Computed values

one Al atom adsorbed on the (0001) face of Ru whose fcc hollows are saturated with H by r2SCAN+rVV10 -> distance to the nearest H atom (at the easiest hop's saddle) 2.19 Å, height above the clean surface's outermost atom (at the easiest hop's saddle) 1.59 Å, Bader charge (at the easiest hop's saddle) 0.81 e, magnitude of its Hirshfeld spin moment (at the easiest hop's saddle) 0.00 μB